First-principles data

Within HSE06, NaBiVCl6 (P-31c) is found to have a calculated direct gap E$_g$^dir of 3.09 eV and a calculated electronic band gap E$_g$ with SOC included of 2.20 eV. Within HSE06, ZnCaTeO$_5$ (C2/c) is found to have a calculated direct gap E$_g$^dir of 3.82 eV, a calculated electronic band gap E$_g$ with SOC included of 3.82 eV and a calculated lowest direct energy gap with spin–orbit effects of 3.82 eV. Within HSE06, CaNaK$_2$Cl$_5$ (Cmc2$_1$) is found to have a calculated direct gap E$_g$^dir of 6.42 eV and a calculated electronic band gap E$_g$ with SOC included of 6.38 eV. Ta$_4$GdO$_{12}$ (Pm) was studied in HSE06, where its calculated direct gap E$_g$^dir equals 1.57 eV and its calculated electronic band gap E$_g$ with SOC included equals 1.50 eV. Within HSE06, C14H14ClNO5 (P21) is found to have a calculated direct gap E$_g$^dir of 3.06 eV and a calculated electronic band gap E$_g$ with SOC included of 3.06 eV. Rb3U2Ge2O11 (P21/c) was studied in HSE06, where its calculated direct gap E$_g$^dir equals 3.14 eV. BaPt3P2 (C2/m) was studied in r2SCAN, where its calculated direct gap E$_g$^dir equals 0.07 eV and its calculated electronic band gap E$_g$ with SOC included equals 0.06 eV. monoclinic C3H9AlCl3P (P2_1/m, no. 11) was studied in r2SCAN+rVV10, where its calculated direct gap E$_g$^dir equals 6.32 eV.